Simulation summary

| Compound | Space group | Theory | Result |
|---|---|---|---|
| double perovskite Ba2YSbO6 | Fm-3m | DFT-r2SCAN | ε_∞ 3.95; lowest zone-center optical phonon frequency 26 cm⁻¹; highest optical phonon frequency for q → 0 including the nonanalytic term 760 cm⁻¹ |
| Ba(N3)2 | C2/m | DFT-r2SCAN | ε_∞ 2.77; lowest zone-center optical phonon frequency 117 cm⁻¹; highest optical phonon frequency for q → 0 including the nonanalytic term 2252 cm⁻¹ |
| CsCaCoH₆ | No. 216 | DFT-r2SCAN | ε_∞ 3.59; lowest zone-center optical phonon frequency 37 cm⁻¹; highest optical phonon frequency for q → 0 including the nonanalytic term 1773 cm⁻¹; mean polar phonon frequency 37 cm⁻¹ |
| BiPSeS3 | P-1 | DFT-r2SCAN | ε_∞ 6.88 |
| LiBaF3 | Pm-3m | DFT-r2SCAN | ε_∞ 2.50; lowest zone-center optical phonon frequency 138 cm⁻¹; highest optical phonon frequency for q → 0 including the nonanalytic term 500 cm⁻¹; mean polar phonon frequency 146 cm⁻¹ |
| LiLu(CN₂)₂ | No. 12 | DFT-r2SCAN | ε_∞ 3.69; lowest zone-center optical phonon frequency 108 cm⁻¹; highest optical phonon frequency for q → 0 including the nonanalytic term 2259 cm⁻¹ |
| KVMoO₆ | No. 8 | DFT-r2SCAN | ε_∞ 3.77 |
| KSc₂F₇ | No. 65 | DFT-r2SCAN | ε_∞ 2.29; minimum optical vibrational frequency 84 cm⁻¹; highest optical phonon frequency for q → 0 including the nonanalytic term 651 cm⁻¹; greatest of the three principal refractive indices 1.53; largest principal component of the Born dynamical charge on scandium 3.89 e |
| BSeS | No. 41 | DFT-r2SCAN | ε_∞ 8.04; lowest zone-center optical phonon frequency 71 cm⁻¹; highest optical phonon frequency for q → 0 including the nonanalytic term 683 cm⁻¹; mean polar phonon frequency 235 cm⁻¹ |
| CsSbF₆ | No. 148 | DFT-r2SCAN | ε_∞ 2.10 |
| Na₂WSe₄ | No. 62 | DFT-r2SCAN | ε_∞ 4.81 |
| BaGaO(BO3) | P3 | DFT-r2SCAN | ε_∞ 3.08; lowest zone-center optical phonon frequency 101 cm⁻¹; highest optical phonon frequency for q → 0 including the nonanalytic term 1368 cm⁻¹; mean polar phonon frequency 142 cm⁻¹ |
| AgVTeO5 | P21/c | DFT-r2SCAN | ε_∞ 4.85; minimum optical vibrational frequency 40 cm⁻¹; highest optical phonon frequency for q → 0 including the nonanalytic term 939 cm⁻¹; greatest of the three principal refractive indices 2.27; largest principal component of the Born dynamical charge on vanadium 4.61 e |
| ScTeCl | No. 12 | DFT-r2SCAN | ε_∞ 6.84 |
| BiSeI | No. 36 | DFT-r2SCAN | ε_∞ 8.02 |
| PbCdCl₄ | No. 88 | DFT-r2SCAN | ε_∞ 3.90 |